DFT results

Crystal, System, Functional, Remark, "log10 D_eff [cm²/s] (T = 100 °C, EF = CBM, trapping at q = -1)", "log10 D_eff [cm²/s] (T = 200 °C, EF = CBM, trapping at q = -1)"
interstitial H in amorphous InGaZnO4 (cooled at 3 K/ps), mean over samples, HSE06 (relaxed in HSE06) + transition-state theory with r²SCAN prefactors, "a learned potential made the glass; the activation energy is too high, to judge by measurements", -17.4, -14.0